Q: What does DFT (PBEsol) give for the band of the rock of CH3 bonded to Si (mixed with the antisymmetric Si-C stretch of CH3 bonded to Si; the 2nd highest in wavenumber of 3 such; 2 modes per cell) at the reacting site after the step Hf-O-H* + SiMe3(NMe2) → Hf-O-SiMe3* + HNMe2 (earlier: HfCl4 binds at O-H and loses Cl as HCl, then H2O replaces the grafted group's Cl with OH, releasing HCl (three times)) on Q³ α-cristobalite SiO₂(101) surface (4.9 SiOH nm⁻²) (slab model with a cell area of 1.6 nm²) (remark: not checked against measurements; another conformer than in r2SCAN+rVV10; a dipole slope is far from the other methods'; the product may have lower forms; rough, from few k-points)?
A: The infrared intensity (per cell, summed over both in-plane directions) is 31 km/mol.